Simulation summary

We ran ωB97X-D3(BJ) on the reaction of GaF3 with Si2Cl6 to form Ga(SiCl3)F2 and SiCl3F in the gas phase and found that its Ga-Si distance (new bond, first product) is 2.37 Å, its Mayer bond order (MBO) of the newly formed Ga–Si bond in the first product is 0.89, its Hirshfeld charge q(Ga) in the first product is 0.57 e, its length of the newly formed Si–F bond in the second product is 1.58 Å, its Mayer bond order of the second product's new silicon–fluorine bond is 1.18 and its partial atomic charge of silicon in the second product (Hirshfeld method) is 0.42 e.